Within DFT (r2SCAN), hexagonal Mo1 Te1 [P6_3/m, No. 176] is found to have an atomic volume of 29.1 Å^3/atom.